DFT results

Crystal & Symmetry & System & Theory & Average DOS within approximately ±0.2 eV of the Fermi level [states/eV per atom] \\
\hline
SrMgAl4 & P6/mmm & under uniaxial strain of +1% in the [11-20] direction & SCAN & 0.424 \\
WNi & Cmcm & - & mBEEF & 0.720 \\
TaSiSb & P4/nmm & - & rev-vdW-DF2 & 0.249 \\
ZrNbW2N4 & Pmm2 & - & hybrid DFT (HSE06) & 0.180 \\